formula, space group, system, method, V(host + one Li atom) − V(host) [Å³], ΔM_tot of the cell on adding one Li atom [μB]
magnesium cadmium telluride MgCdTe2, P-4m2, Li interstitial, r²SCAN+rVV10, 19.6, 0.00
calcium lutetium oxide CaLu2O4, Pnma, Li interstitial, DFT-r2SCAN, 1.3, 0.00
bismuth magnesium oxide Bi2Mg4O9, P-3c1, Li interstitial, DFT-r2SCAN, 6.8, 0.00